r²SCAN predicts that CuAu$_{2}$AsO$_{4}$ [P1, No. 1] has an atomic volume of 14.7 Å3/atom.
r²SCAN gives the (100) surface plane of Nb$_{2}$Ni$_{7}$ [C2/m, No. 12] (spin-paired calculation) an E$_{surf}$ of 2.58 J m⁻².
r²SCAN gives CuAlO(AsO$_{4}$) [P2$_{1}$/c, No. 14] a maximum atomic magnetic moment μ$_{max}$ of 0.70 μB, a magnetisation μ$_{0M}$ of 0.00 T and an energy of the lowest non-ferromagnetic order relative to the ferromagnetic state of -21 meV per magnetic atom.
the study of a defect (r2SCAN, against HSE06's band edges) gives the silver interstitial (Ag$_{i}$) in gamma-magnesium orthogermanate a formation energy of the defect with the Fermi level at mid-gap, under growth conditions that favour it of 6.82 eV and a ΔE$_{f}$ of the interstitial (E$_{F}$ at mid-gap, μ of the pure element) of 6.82 eV.
r²SCAN gives a neutral oxygen vacancy (VO) in InB$_{3}$O$_{6}$ [Ibam, No. 72] (under oxygen-rich conditions) a formation energy E$_{f}$ of 5.22 eV.
r²SCAN predicts that the (001) surface plane of BiMgSe$_{2}$I [C2/m, No. 12] has an E$_{surf}$ of 0.15 J m⁻².
evGW0 from r2SCAN gives Mg$_{2}$Ga$_{2}$SeS$_{4}$ [P-3m1, No. 164] an E$_{g}$^dir (evGW₀) of 2.21 eV.
r²SCAN gives the (1-10) surface plane of La$_{17}$Sc$_{6}$MoO$_{36}$ [P1, No. 1] (remark: may be polar) an E$_{surf}$ of 1.04 J m⁻².
r²SCAN predicts that the (0001) surface of Zr2C [P-3m1] has a vacuum work function of 4.52 eV.
r2SCAN+rVV10 predicts that ordered GeTe$_{0.5}$Se$_{0.5}$ [R-3m, No. 166] has a theoretical E$_{g}$ (direct) of 0.24 eV.
r²SCAN gives the (10-10) surface plane of Zr$_{2}$O [P-31m, No. 162] a vacuum work function of 3.17 eV.
r²SCAN predicts that Ba$_{8}$Nb$_{7}$ReO$_{28}$ [Cm, No. 8] has a formation energy of -2.97 eV/atom.